Formula, Case, Method, Remark, Harmonic wavenumber [cm-1]
Si(001)-2×1 with adsorbed H on all spectator sites, "gain peak (mostly the antisymmetric Ge-H stretch of GeH3 bonded to Ge) in the infrared difference spectrum (after less before, reacting groups only, field normal to the surface, 20 cm-1 line width) of the step GeH4(g) → GeH3* + H* (at the two atoms of one dimer (bare Ge and bare Ge)), 2.4 nm² cell", r2SCAN+rVV10, the product may have lower forms, 2139
amorphous SiO2 with 4.1 OH per nm², "gain peak (mostly the O-H stretch of weakly hydrogen-bonded OH bonded to Si; the higher in wavenumber of 2 such) in the infrared difference spectrum (after less before, reacting groups only, field normal to the surface, 20 cm-1 line width) of the step O-H* + HfCl4 → O-HfCl3* + HCl, 1.5 nm² cell", r2SCAN+rVV10, "such values missed their lab check in r2SCAN+rVV10; one small patch, and a learned potential made the glass; the product may have lower forms", 3747